DFT results

crystal, symmetry, system, theory, remark, E_vac − E_F [eV]
RuGa2, #70, "(001) slab, 6.5 Å film", DFT-r2SCAN, -, 4.38
BaAu2Al3, #12, "(110) slab, 12.5 Å film", DFT-r2SCAN, -, 3.35
Nb2Au3, #139, "(110) slab, 6.1 Å film", DFT-PBEsol, -, 4.55
YbGa2Al2, #139, "(100) slab, 4.1 Å film", TM, doubtful: the cell isn't fully relaxed, 4.18
AgBi2F8, C2/m, "(110) surface, 7.0 Å film", DFT-HSE06, -, 6.96
TiAgAl2, #99, "(110) slab, 6.3 Å film", DFT-HSE06, -, 4.16
Zr3Te, -, "(110)-cut slab, about 10 Å thick", DFT (LDA), -, 4.21
WPd4, -, "(001)-cut slab, about 8 Å thick", DFT-PBEsol, -, 5.00